r2SCAN run on Hg2Mg3SSe4 in R3m finished: formation energy = -0.97 eV/atom
MACE-MPA-0 (machine-learned potential) run on MgHg2ZnTe4 in No. 160 finished: formation energy = -0.43 eV/atom
r²SCAN+D3(BJ) run on VSnTiS6 in No. 8 finished: formation energy = -1.02 eV/atom
LDA run on GaAlNBi in No. 31 (remark: doubtful: it includes the strain energy of another functional's geometry) finished: formation energy = -0.21 eV/atom
PBEsol run on Ba2CdBi2 in No. 36 finished: formation energy = -0.79 eV/atom
SevenNet-0+D3(BJ) (machine-learned potential) run on SiAs2O7 in P63/m finished: formation energy = -1.59 eV/atom
PBEsol run on Ta2OsIr2NiZn2 in No. 115 finished: formation energy = -0.36 eV/atom
optPBE-vdW run on Cs2LiFeCl6 in No. 225 (remark: not the ground state) finished: formation energy = -1.74 eV/atom
PET-MAD-S 1.6 (machine-learned potential) run on BaIrGe in No. 129 finished: formation energy = -0.66 eV/atom
MACE-MPA-0 (machine-learned potential) run on NbAg3 in No. 225 finished: formation energy = 0.37 eV/atom
r²SCAN+rVV10 run on Nb2MoSe4Te2 in No. 156 finished: formation energy = -0.76 eV/atom
vdW-DF3-opt2 run on NbRuIr2 in No. 123 finished: formation energy = -0.50 eV/atom
r2SCAN run on Ba4NiSbO8 in No. 65 finished: formation energy = -2.44 eV/atom
LDA run on Ba2AgPd3Zn4 in C222 (remark: doubtful: it includes the strain energy of another functional's geometry) finished: formation energy = -0.36 eV/atom
r²SCAN+D3(BJ) run on Ag2TiCl6 in R-3 finished: formation energy = -1.31 eV/atom
r²SCAN+rVV10 run on MgHg2Zn2Se5 in No. 160 finished: formation energy = -0.68 eV/atom
SevenNet-l3i5 (machine-learned potential) run on Mn3Cu11 in No. 12 finished: formation energy = 0.06 eV/atom
PBEsol run on BaAl2TiO6 in No. 146, R3-type order, 67% pairs of dissimilar atoms finished: formation energy = -3.08 eV/atom
PBEsol run on Mn4P3 in No. 12 finished: formation energy = -0.59 eV/atom
MACE-MPA-0 (machine-learned potential) run on BiGa2AlN4 in Aem2 finished: formation energy = -0.34 eV/atom
r2SCAN run on Os4Rh5 in No. 139 finished: formation energy = 0.03 eV/atom
r2SCAN run on Ag2CdGeS3Se in Cm finished: formation energy = -0.43 eV/atom
r2SCAN run on CrNi6Sn in No. 123 (remark: doubtful: it includes the strain energy of another functional's geometry) finished: formation energy = -0.03 eV/atom
MS1 run on PtNi3Se6 in No. 146 (remark: doubtful: it includes the strain energy of another functional's geometry) finished: formation energy = -0.24 eV/atom
PET-OMAD-S (machine-learned potential) run on Nb2WMo4 in No. 42 finished: formation energy = -0.03 eV/atom
PBEsol run on ZrTi3O8 in Cm finished: formation energy = -3.23 eV/atom
PBEsol run on Fe2Ni7 in No. 189 finished: formation energy = 0.00 eV/atom
HSE06 run on TiRuNi3Al3 in No. 38 (remark: doubtful: it includes the strain energy of another functional's geometry) finished: formation energy = -0.74 eV/atom
PBEsol run on GaAl4N2P3 in No. 119 finished: formation energy = -0.66 eV/atom
OFR2 run on Y2Pd3ZnSi4 in No. 115 finished: formation energy = -0.81 eV/atom
LDA run on Ag3NbSeTe3 in No. 46 (remark: doubtful: it includes the strain energy of another functional's geometry) finished: formation energy = -0.09 eV/atom
HSE06 run on EuCuTeF in No. 129 finished: formation energy = -2.07 eV/atom